DFT results

Cd4Te3S (Pmm2), S on Cd's site, site 1a at 0 0 0; r2SCAN+rVV10 with HSE06 band edges (remark: further charges may be stable); luminescence band width at room temperature for capture of a hole by the defect with charge -2: 0.27 eV